[ωB97M-V/SMD//B3LYP-D4] the first transition state in the aqueous cleavage of the Ti-O bond of Ti(OH)3-OTi(OH)3 (a cluster model of TiO2) by F⁻, 1 further explicit water, etchant at 1 mol/L, a path on which the metal first binds the new group; at this point: Ti-F forms: bond order (Wiberg) of the Ti–O linkage to the departing fragment = 0.90, q_IAO(central Ti) = 1.51 e, q_IAO(leaving O) = -0.78 e, Wiberg index of the developing Ti···F bond = 0.09